First-principles data

| Compound | Space group | Case | Method | Surface energy γ [J/m^2] |
|---|---|---|---|---|
| AcTaO4 | P21/c | (010) surface | r2SCAN | 0.60 |
| MnPdGe | P-62m | (10-11) surface | r2SCAN | 1.08 |